First-principles data

[LAK] In3Al3P3SbAs2 [P31m] (remark: doubtful: it includes the strain energy of another functional's geometry): mixing energy relative to InAlPAs and InAlPSb in the P3m1 structure = 3.225 meV/atom